Compound; Space group; Case; Functional; Remark; Top optical phonon [cm⁻¹]
GeBiSbS4; I-4m2; -; LDA; without LO-TO splitting; 231
B2 RuAl; -; -1% uniaxial strain along [111]; SevenNet-l3i5 (machine-learned potential); without LO-TO splitting; 256
ordered PdGe0.5Si0.5; P2_1/m; -; MACE-MPA-0 (machine-learned potential); without LO-TO splitting; 300
Pb2Ti3S2; R-3m; -; LDA; without LO-TO splitting; 448
Ge2SSe; Amm2; -; LDA; without LO-TO splitting; 286
NbMo; P4/mmm; on the lattice of MoNi; PBE; without LO-TO splitting; 349
Zr2CN; P4/mmm; +3% biaxial strain in the (100) plane; PET-MAD-S 1.6 (machine-learned potential); without LO-TO splitting; 456
ReSSe; P-6m2; -; PBE+D3(BJ); without LO-TO splitting; 343
Pt2Rh; P-3m1; +2.25% biaxial strain in the (0001) plane, other dimensions held; CHGNet 0.3.0 (machine-learned potential); without LO-TO splitting; 127
NbSe2; -; ultrathin sheet; GFN1-xTB (tight binding); without LO-TO splitting; 266
ZnHgSSe; R3m; -2.4% uniaxial strain along [0001]; LDA; without LO-TO splitting; 310
Cs2HfI6; Fm-3m; -; r2SCAN; without LO-TO splitting; 150